Computed values

## clean (0001) surface of ruthenium, surface Ru atom (bonded to H and 9 Ru, and to C of the adsorbate; level with the adsorbate-free surface's top heavy atom) beside the adsorbed product of the step AlMe3 → AlMe2* + Me*, adsorbate coverage of 0.99 per nm²
PBEsol ΔSCF on r2SCAN+rVV10 geometries results
remark: its lab check passed, but had no case like this; the product may have lower forms
Fermi-referenced Ru 3d5/2 XPS binding energy calibrated to a single measured peak: 279.83 eV
Ru 3d5/2 binding energy shift relative to the substrate peak: -0.17 eV

## bare RuAl(110), surface Ru atom (bonded to 6 Al and 4 Ru, and to N of the adsorbate; 0.2 Å above the adsorbate-free surface's top heavy atom) beside intact adsorbed MeNH2, coverage 1.00 per nm²
r2SCAN ΔSCF on r2SCAN+rVV10 geometries results
remark: its lab check passed, but had no case like this; its calibration, in a metal, may not carry over
Fermi-referenced Ru 3d5/2 XPS binding energy calibrated to a single measured peak: 278.91 eV